Computed values

CsAu2Cd2 (space group I4/mmm) by r2SCAN+rVV10 → calculated density 9.24 g/cc, E_compound − E_competing phases 43 meV/atom, cohesive energy (E_coh) 2.40 eV atom⁻¹, DOS at EF 0.32 per eV per atom
Zn3NiO4 (space group Cmc21) by r2SCAN+U → V/N 11.8 A^3/atom
MgAuGa (space group P-62m) by r2SCAN+rVV10 → net spin moment 0.00 μ_B/atom
Al3BS6 (space group P21/c), (011) slab by r2SCAN → E_vac − E_VBM 6.37 eV
GdMnCoCu3 (space group Amm2) by r2SCAN → V/N 15.0 A^3/atom
Zr4TeS11 (space group Pm) by r2SCAN+rVV10 → G 24 GPa, elastic modulus 59 GPa
LiMgTi4N6 (space group Pmmm) by r2SCAN → net spin moment 0.00 μ_B/atom
Ti6Fe15Si7 (space group R-3) by r2SCAN → bulk modulus B 250 GPa
GeSiSe3 (space group C2/m) by HSE06 with spin-orbit coupling → electron density-of-states effective mass on the n side 0.62 m₀, theoretical minimum direct gap minus fundamental gap 0.03 eV
RaPo (space group Pm-3m) by PBEsol → net spin moment 0.00 μ_B/atom
sulvanite-type Cu3VSe4, temperature: 300, bands: hse06, carriers: electrons, doping: 19 by AMSET without the carriers' screening of phonons (r2SCAN's bands fitted to HSE06's, with spin-orbit coupling) → n-type Seebeck coefficient S (10¹⁹ cm⁻³, 300 K, AMSET) -487 uV/K, AMSET power factor at 300 K and optimal electron doping 15.2 μW/(cm K²), AMSET power factor at 300 K and optimal electron doping along the most favourable axis 15.2 μW/(cm K²), AMSET n-type PF_best/PF_worst at 300 K and the optimal doping for the best axis 1.0, zT_max (n-type, 300 K, assumed κ_lat) 0.38
ZnSnO2 (space group P21/c) by HSE06 → net spin moment 0.00 μ_B/atom
CaV2O6 (space group I4mm) by G0W0 from r2SCAN, with spin-orbit coupling where it matters, at 300 K → n-type DOS effective mass md* at the G₀W₀ level 1.93 m₀
Co (space group Fm-3m), (211) surface by r2SCAN → vacuum work function 4.61 eV; vs observed: Co (fcc, Fm-3m): work function = 5 eV
GaHf2TaO8 (space group I-42m) by r2SCAN → calculated density 9.64 g/cc, E_compound − E_competing phases 58 meV/atom, cohesive energy (E_coh) 7.04 eV atom⁻¹
ScWC2 (space group P63/mmc), (10-12) slab by r2SCAN → vacuum work function 4.46 eV